According to r2SCAN, Zn₃Li₃Cu₈ (space group C2/m) has an average bond length from Zn to its 12 closest atoms of 2.573 angstrom and an average bond length from Li to its 12 closest atoms of 2.574 angstrom.